First-principles data

- TlTeS (#1), +2.25% biaxial (001) strain at constant perpendicular cell length: HSE06 hybrid DFT calculated direct gap E_g,dir 1.776 eV
- Mg₂ZnCd₃Se₃Te₃ (#8): DFT (PBEsol) (remark: doubtful) direction-averaged optical dielectric constant 7.335, isotropically averaged refractive index n(λ → ∞) 2.708